CuBTeSe in Cc, No. 9 was studied in PBE0 (remark: without LO-TO splitting), where its highest-frequency Γ mode without LO–TO splitting equals 583 1/cm. half-Heusler TiIrAs was studied in LDA (remark: without LO-TO splitting), where its highest-frequency Γ mode without LO–TO splitting equals 260 1/cm. Within r2SCAN, In2GaP3 in I-4m2 (at 2 GPa) (remark: without LO-TO splitting) is found to have a highest-frequency Γ mode without LO–TO splitting of 360 1/cm. Ca4SnAs in P4/mmm, No. 123 was studied in PET-OMat-S (machine-learned potential) (remark: without LO-TO splitting), where its highest-frequency Γ mode without LO–TO splitting equals 200 1/cm. HgZn3S3Te in R3m, No. 160 (+0.8% uniaxial strain along [1-100]) was studied in r2SCAN (remark: without LO-TO splitting), where its highest-frequency Γ mode without LO–TO splitting equals 326 1/cm. Within PET-OMAD-S (machine-learned potential), HfTiZnIn in P4mm, No. 99 (remark: without LO-TO splitting) is found to have a highest-frequency Γ mode without LO–TO splitting of 232 1/cm. Within r2SCAN, K4Cu4SeS3 in Imm2, No. 44 (-2.4% biaxial strain in the (010) plane) (remark: without LO-TO splitting) is found to have a highest-frequency Γ mode without LO–TO splitting of 354 1/cm. Within HSE06, Ti2Si3C5 in P3m1 (on the lattice of W2Si3C5) (remark: without LO-TO splitting) is found to have a highest-frequency Γ mode without LO–TO splitting of 839 1/cm. GaAl2P2As in P3m1, No. 156 (at 0.5 GPa) was studied in PBEsol (remark: without LO-TO splitting), where its highest-frequency Γ mode without LO–TO splitting equals 435 1/cm. Within PBEsol, B2AlP2As in I-4m2, No. 119 (remark: without LO-TO splitting) is found to have a highest-frequency Γ mode without LO–TO splitting of 694 1/cm. Ba2MgTe2F2 in P-4m2, No. 115 was studied in r2SCAN (remark: without LO-TO splitting), where its highest-frequency Γ mode without LO–TO splitting equals 307 1/cm. Within r2SCAN, Y2LuAlO in P4/mmm, No. 123 (at 15 GPa) (remark: without LO-TO splitting) is found to have a highest-frequency Γ mode without LO–TO splitting of 538 1/cm. Within HISS, Ti2MoC in C2/m, No. 12 (remark: without LO-TO splitting) is found to have a highest-frequency Γ mode without LO–TO splitting of 659 1/cm. Rb2HgSiSe4 in I-42m, No. 121 (on the lattice of K2HgSiSe4) was studied in HISS (remark: without LO-TO splitting), where its highest-frequency Γ mode without LO–TO splitting equals 430 1/cm. Nb3Te2 in I4/mmm, No. 139 (-1% biaxial strain in the (001) plane) was studied in rVV10 (remark: without LO-TO splitting), where its highest-frequency Γ mode without LO–TO splitting equals 253 1/cm. Ta2NbRh in P4/mmm, No. 123 was studied in PBEsol (remark: without LO-TO splitting), where its highest-frequency Γ mode without LO–TO splitting equals 244 1/cm.